Calculated properties

SrCaN₂ (space group #12) by r²SCAN → phonon band centre 289 cm-1, equivalent Debye temperature for the first phonon frequency moment 555 K, largest phonon band gap 979 cm-1, zero-point vibrational energy 53.8 meV/atom, specific heat capacity at constant volume cV (T = 298 K) 0.543 J/g·K
Sc₃GaO₆ (space group #36), at 300 K by r²SCAN → phonon thermal conductivity 4.5 W/m-K, κ_lat without phonon-isotope scattering 4.5 W/m-K, lattice thermal conductivity at a grain size of 100 nm 3.5 W/m-K, lattice thermal diffusivity 1.6 mm²/s, CV 2.82 MJ/(m³ K), heat-capacity-weighted anharmonic linewidth-to-frequency ratio in percent 2.4